DFT results

Ba6Ca7 (R-3m)
functional: r²SCAN
elastic constant (C11): 26.3 GPa
elastic constant (C12): 8.0 GPa
elastic constant (C13): 4.6 GPa
elastic constant (C33): 26.5 GPa
elastic constant (C44): 5.5 GPa
elastic constant (C14): 0.3 GPa

BaCuAl2 (Cmcm)
functional: r²SCAN
elastic constant (C44): 21.3 GPa
elastic constant (C55): 53.9 GPa
elastic constant (C66): 24.5 GPa

MnP4O11 (P21/c)
functional: r2SCAN+U
elastic constant (C11): 45.8 GPa
elastic constant (C12): 15.4 GPa
elastic constant (C13): 27.8 GPa
elastic constant (C22): 80.8 GPa
elastic constant (C23): 25.4 GPa
elastic constant (C33): 97.6 GPa

SrCuIn4 (Cmcm)
functional: r²SCAN
elastic constant (C44): 21.7 GPa
elastic constant (C55): 37.9 GPa
elastic constant (C66): 21.4 GPa

FeS2O6 (P-1)
functional: r2SCAN+U
elastic constant (C24): -1.4 GPa
elastic constant (C25): 6.2 GPa
elastic constant (C26): 6.3 GPa
elastic constant (C34): -3.7 GPa
elastic constant (C35): 6.3 GPa
elastic constant (C36): -0.6 GPa

ordered LaZnIn0.5Ga0.5 (P3m1)
functional: r²SCAN
elastic constant (C11): 122 GPa
elastic constant (C12): 45.5 GPa
elastic constant (C13): 39.6 GPa
elastic constant (C33): 80.4 GPa
elastic constant (C44): 54.7 GPa
elastic constant (C14): 3.6 GPa

Sr2Cu3O5 (Cmmm)
functional: r²SCAN
elastic constant (C44): 23.9 GPa
elastic constant (C55): 41.9 GPa
elastic constant (C66): 109 GPa

Sc4Ni5Al (P4/mmm)
functional: r²SCAN
elastic constant (C11): 171 GPa
elastic constant (C12): 101 GPa
elastic constant (C13): 91.9 GPa
elastic constant (C33): 203 GPa
elastic constant (C44): 51.7 GPa
elastic constant (C66): 65.2 GPa

PtC4O2N2H10Cl2 (P-1)
functional: r2SCAN+rVV10
elastic constant (C24): 2.1 GPa
elastic constant (C25): 2.1 GPa
elastic constant (C26): 3.1 GPa
elastic constant (C34): 4.0 GPa
elastic constant (C35): -0.1 GPa
elastic constant (C36): -0.7 GPa

CaPd4Ge2 (P42/mnm)
functional: r²SCAN
elastic constant (C11): 158 GPa
elastic constant (C12): 107 GPa
elastic constant (C13): 115 GPa
elastic constant (C33): 180 GPa
elastic constant (C44): 53.0 GPa
elastic constant (C66): 47.1 GPa

AuGaSn (F-43m)
functional: r²SCAN
elastic constant (C11): 96.5 GPa
elastic constant (C12): 70.6 GPa
elastic constant (C44): 14.5 GPa

ZrIn2 (Cmmm)
functional: r²SCAN
elastic constant (C44): 53.6 GPa
elastic constant (C55): 63.7 GPa
elastic constant (C66): 51.5 GPa

ScPt5Al2 (I4/mmm)
functional: r²SCAN
elastic constant (C11): 304 GPa
elastic constant (C12): 166 GPa
elastic constant (C13): 167 GPa
elastic constant (C33): 284 GPa
elastic constant (C44): 107 GPa
elastic constant (C66): 116 GPa

Ba3PtO6 (C2/m)
functional: r²SCAN
remark: elastically unstable
elastic constant (C46): -13.4 GPa

SrCa12Ag6 (Im-3)
functional: r²SCAN
elastic constant (C11): 37.5 GPa
elastic constant (C12): 15.5 GPa
elastic constant (C44): 6.0 GPa

scheelite-type NaTcO4 (I41/a)
functional: r²SCAN
elastic constant (C11): 55.4 GPa
elastic constant (C12): 14.8 GPa
elastic constant (C13): 24.2 GPa
elastic constant (C33): 53.4 GPa
elastic constant (C44): 16.1 GPa
elastic constant (C66): 14.6 GPa